Calculated properties

Al2LaLuO6 in P4/mmm, tetragonal | OFR2 | formation energy: -3.31 eV per atom
InLa2Pd2 in P4/mbm, tetragonal | AM05 (remark: doubtful: it includes the strain energy of another functional's geometry) | formation energy: -0.78 eV per atom
AlAs6BGa4 in P3m1, trigonal | DFT (r2SCAN) | formation energy: -0.32 eV per atom
CrSi2 in P4/mmm, tetragonal | DFT (r2SCAN) (remark: not the ground state) | formation energy: -0.09 eV per atom; vs experiment: CrSi2 (P6222): formation enthalpy -23.1 kcal/mol (298 K)
Mo2V2W in R-3m, rhombohedral | DFT (PBEsol) | formation energy: -0.12 eV per atom
SSeV in Cm, monoclinic | rev-vdW-DF2 | formation energy: -0.88 eV per atom
AlB4N2P3 in R3m, rhombohedral | hybrid DFT (HSE06) (remark: doubtful: it includes the strain energy of another functional's geometry) | formation energy: -0.22 eV per atom
Ni3Ti in P21/m, monoclinic | DFT (r2SCAN) | formation energy: -0.41 eV per atom; vs experiment: Ni3Ti (hexagonal, P63/mmc): formation enthalpy -139.3 kJ/mol (298 K)
EuIn2 in Imma, orthorhombic | N12 (remark: doubtful: it includes the strain energy of another functional's geometry) | formation energy: -0.43 eV per atom
C2LiO6Ru in R-3, rhombohedral | WC (remark: doubtful: it includes the strain energy of another functional's geometry) | formation energy: -1.38 eV per atom
MoZrCN in P4mm | DFT (r2SCAN) | formation energy: -0.77 eV per atom
O6TeY2 in I-42m, tetragonal | hybrid DFT (HSE06) | formation energy: -2.45 eV per atom